Calculated properties

Q: What does PBEsol give for tetragonal Sn₂AlIn (P4/mmm) (remark: without LO-TO splitting)?
A: The top optical phonon is 190 cm-1.

Task: estimate the PBEsol result for tetragonal Al₄Pt₂RhRu (P4mm).
Answer: lowest optical phonon at the zone centre (negative if imaginary) 74.03 cm⁻¹

Task: estimate the PBEsol result for orthorhombic MoNbN₂ (Pmc2₁).
Answer: energy of formation -0.9 eV/atom

Q: What does r²SCAN+SOC give for AuIn3As2Te2 (P-4m2)?
A: The volume is 31 Å³/atom.

Task: estimate the evGW0@PBEsol result for orthorhombic Al₅As₂Sb₃ (Imm2).
Answer: computed band gap 1.4 eV

Q: What does PBEsol give for cubic PdIrYLa (F4̄3m)?
A: The volume is 21 Å³/atom.

Task: estimate the PET-OMAD-S (machine-learned potential) result for orthorhombic In₂SbPS₆ (Pmn2₁).
Answer: energy of formation -0.4 eV/atom

Q: What does PBEsol on HSE06 bands+SOC give for tetragonal magnesium tin nitride (MgSnN₂) (I4̄2d) (-1% [100] uniaxial strain) (remark: doubtful)?
A: The hole mobility at 300 K (mean over directions) is 30.32 cm²/(V s), the hole mobility at 300 K (along the stress) is 32.52 cm²/(V s) and the hole mobility at 300 K (across the stress, on average) is 29.21 cm²/(V s).

Task: estimate the SCAN+rVV10 result for orthorhombic B₄P₂AsSb (Amm2) (under an applied pressure of 10 GPa).
Answer: computed smallest direct gap 0.916 eV

Task: estimate the PBEsol result for tetragonal FeCo₂MnN (P4/mmm) (remark: without LO-TO splitting).
Answer: top optical phonon 624 cm-1

Q: What does MACE-MPA-0 (machine-learned potential) give for tetragonal Cu₂NiCo (I4̄m2)?
A: The bulk modulus is 166 GPa.

Task: estimate the revPBE0+SOC result for wolframite-type scandium tantalate (P2/c) (+1% [100] uniaxial strain).
Answer: computed smallest direct gap 6.615 eV

Task: estimate the WC result for tetragonal Ga₂MgTe₄ (I4̄).
Answer: hole mass (harmonic mean over directions) 0.257 m_e

Q: What does optB86b-vdW give for δ-WN (P-6m2) (+0.75% shear strain between [0001] and [1-100])?
A: The density of states within about 0.2 eV of the Fermi level is 0.511 states/eV per atom, the mean Fermi velocity is 7.109 10⁵ m/s, the energy relative to the unstrained cell is 0.214 meV/atom and the shear stress is 0.926 GPa.

Q: What does HISS give for MgTiZnGa (Pmmm)?
A: The lowest optical phonon at the zone centre (negative if imaginary) is 137.5 cm⁻¹.

Task: estimate the LDA result for tetragonal Mg₄CsPAs₂ (P4/mmm) (under an applied pressure of 3 GPa) (remark: without LO-TO splitting).
Answer: top optical phonon 339 cm-1